## C11H14AuCl4NOS (P-1)
r2SCAN+rVV10 shifted to the HSE06 gap results
static index of refraction (electronic only): 1.84
ε∞: 3.40
refractive index at 589 nm: 1.91
Δn(λ → ∞): 0.407
birefringence (λ = 589 nm): 0.478
Abbe's number: 15

## trigonal SnGa₂Au₂Sr (#164)
r2SCAN results
average volume per atom: 22.6 Å³/atom